Crystal; Symmetry; Case; Theory; Remark; Result; experiment
trigonal GaAl₃P₃Sb; P3m1; V_Ga[0] defect, relative to the pure elements, supercell of 32 atoms; DFT-PBEsol; doubtful; formation energy 3.2 eV; -
monoclinic Pt₂ZnAu; C2/c; -; DFT-PBEsol; -; calculated band gap 0.0 eV; -
orthorhombic USSe; Pnma; -; rev-vdW-DF2; -; net magnetic moment 0.7 μB per atom; saturation moment per atom = 0.333 μB (PbCl2 type)
Ru3Ir; P63/mmc; (0001) surface, 8.6 Å film; DFT-r2SCAN; -; surface energy 2.8 J/m²; -
orthorhombic ScGa₃Al₂P₆; C222; -; DFT-r2SCAN; -; volume 21 Å³ per atom; -
TiOs2Si; Fm-3m; -; DFT-r2SCAN; doubtful: the gap is so narrow that the bands may be crossed or inverted; calculated band gap 0.1 eV; -
AuCu5Sn4; P1; neutral Cu vacancy (next to 2 Au, 3 Cu and 5 Sn), 30-atom cell, from the pure elements; DFT-r2SCAN; -; formation energy -0.5 eV; -
tetragonal Ba₂Rh; P4₂/mnm; Oᵢ[0] defect, 24-atom simulation cell; DFT-r2SCAN; -; largest shift of a host atom 0.341 Å; -
trigonal GdAl₂Si₂; P3̄m1; Y_Gd defect, 1 of 6 replaced; DFT-PBEsol; -; "density of states within about 0.4 eV of the Fermi level 0.638 states/eV per atom; spin polarisation near the Fermi level -50.17 %; net spin moment of the cell 34.93 μB; largest spin moment on one atom 6.963 μB"; -
monoclinic Au₂Cu₃Al₂; C2/m; (001) surface plane, 18.9 Å thin film; DFT-PBEsol; -; work function 4.4 eV; -
orthorhombic Ba₂TiRuO₆; Cmmm; Cs_Ba defect, 1 of 6 replaced; DFT-r2SCAN; -; "density of states within about 0.4 eV of the Fermi level 0.171 states/eV per atom; spin polarisation near the Fermi level -54.83 %; net spin moment of the cell 7.125 μB; largest spin moment on one atom 1.276 μB"; -
titanite-type CaGe₂O₅; C2/c; Ca-site vanadium, 1 of 4 replaced; DFT-HSE06; -; "lattice constant a 6.472 Å; lattice constant b 8.777 Å; lattice constant c 6.900 Å; mean distance from the doped site to its 7 nearest neighbours 2.378 Å; change in volume per atom -1.977 %"; -